First-principles data

Compound  Symmetry  System  Theory  E_form [eV]
cubic AlB3N4  P-43m  neutral Al vacancy, 64-atom cell, μi = μi(pure element)  DFT-PBEsol  6.50
monoclinic AgKPRb  P2_1/m  neutral P vacancy, 32-atom cell, μi = μi(pure element)  PET-OMat-S (machine-learned potential)  2.18